DFT results

Ti3IrPtIn3 (#174) | DFT-r2SCAN | resistivity–mean free path product along the worst axis 55.2 ×10⁻¹⁶ Ω m² | transport spin polarisation 5 %
La4BiNSe2 (Cmcm) | r²SCAN+rVV10 | resistivity–mean free path product along the worst axis 75.1 ×10⁻¹⁶ Ω m²
MoMnNi2P4 (Pmm2) | DFT-r2SCAN | resistivity–mean free path product along the worst axis 42.1 ×10⁻¹⁶ Ω m²
Ba2ZnGe (#11) | DFT-r2SCAN | resistivity–mean free path product along the worst axis 212 ×10⁻¹⁶ Ω m²
La3Cu4As4O2 (#139) | DFT-r2SCAN | resistivity–mean free path product along the worst axis 468 ×10⁻¹⁶ Ω m²
Ti6NiIn2 (#189) | DFT-r2SCAN | resistivity–mean free path product along the worst axis 55.3 ×10⁻¹⁶ Ω m²
Mn3NiPt4 (I4/mmm) | DFT-r2SCAN | resistivity–mean free path product along the worst axis 60.6 ×10⁻¹⁶ Ω m²
BaGa (R-3m) | r²SCAN+rVV10 | resistivity–mean free path product along the worst axis 99.2 ×10⁻¹⁶ Ω m²
Nb4ZnSnC2 (P-6m2) | DFT-r2SCAN | resistivity–mean free path product along the worst axis 17.5 ×10⁻¹⁶ Ω m²
Ba2PtAg3Sn4 (P-4m2) | DFT-r2SCAN | resistivity–mean free path product along the worst axis 56.0 ×10⁻¹⁶ Ω m²
Co2FeAl (#123) | DFT-r2SCAN | resistivity–mean free path product along the worst axis 14.0 ×10⁻¹⁶ Ω m² | transport spin polarisation 80 %
Ce2AmBi3 (P-3m1) | r²SCAN+rVV10 | resistivity–mean free path product along the worst axis 76.8 ×10⁻¹⁶ Ω m² | transport spin polarisation 21 %
AcAg2Zn3 (#191) | DFT-r2SCAN | resistivity–mean free path product along the worst axis 13.1 ×10⁻¹⁶ Ω m²
NbAs (Cmcm) | DFT-r2SCAN | resistivity–mean free path product along the worst axis 21.3 ×10⁻¹⁶ Ω m²
Sc2VPt9 (#123) | DFT-r2SCAN | resistivity–mean free path product along the worst axis 19.5 ×10⁻¹⁶ Ω m² | transport spin polarisation -2 %
Co5Ni3Al18 (Cm) | DFT-r2SCAN | resistivity–mean free path product along the worst axis 51.0 ×10⁻¹⁶ Ω m²